Q: What does PET-OMAD-S (machine-learned potential) give for Na$_{4}$H$_{3}$I (space group No. 221) (remark: doubtful: the cell and its end members may not have kept one structure)?
A: The formation energy referenced to the Fm$\bar{3}$m phases of NaI and NaH is 199.4 meV per atom.